Simulation summary

| crystal | space group | system | theory | result |
|---|---|---|---|---|
| Sc6P3Sb2Bi | C2/m | - | r2SCAN | theoretical density 5.087 g/cm3; average nearest-neighbor distance 2.741 angstrom; unit-cell parameter a 17.48 angstrom; cell parameter along the b axis 3.925 angstrom; c lattice constant 8.047 angstrom; conventional unit cell angle β 105.4 deg |
| In2SbBi | I-42d | neutral In-site vacancy, 32-atom supercell, elemental reference states | PET-OMat-S (machine-learned potential) | formation energy E_f 1.67 eV |